Simulation summary

| formula | functional | remark | atomic exchange rate per path, adatom with surface atom, at 25 °C [s⁻¹] | atomic exchange rate per path, adatom with surface atom, at 100 °C [s⁻¹] | atomic exchange rate per path, adatom with surface atom, at 250 °C [s⁻¹] | atomic exchange rate per path, adatom with surface atom, at 400 °C [s⁻¹] |
|---|---|---|---|---|---|---|
| Cu self-adatom on Cu(100) with 25 at.% Ir in the outermost layer | transition-state theory on PBEsol with r2SCAN+rVV10's prefactor | not checked against measurements; the adatom is partly embedded, or the surface buckles under it; probably depends on the cell's size; the added element's arrangement is assumed; the prefactor is assumed, and may be tenfold off | 0.60 | 220 | 190000 | 8.1e+06 |